r2SCAN+rVV10 predicts that P3121 GeO2(10-10) on Pnma YScO3(110) has a shortest distance across the interface of 1.80 Å.